According to r²SCAN, cubic Zn4P6N12S (#217) (-4.5% uniaxial strain along [111]) has a cell parameter a of 8.112 Å, a volumetric mass density of 4.037 g/cm³, a mean nearest-neighbor separation of 1.713 Å, a minimum first-shell coordination distance d_min of P of 1.612 Å, a longest P–X distance (X = first-shell neighbor) of 1.630 Å and an avg. transverse strain εT of 1.169 %. In experiments on unstrained Zn4P6N12S (cubic, I-43m), a = 8.204 Å. In experiments on unstrained Zn4P6N12S (cubic, I-43m), the density is 3.86 g/cm³ (X-ray density from lattice parameter).

At the HSE06+D3(BJ) level, monoclinic NbSn2Se2S4 (#12) (-1.5% biaxial strain in the (001) plane) shows a cell volume per atom of 21 A^3/atom.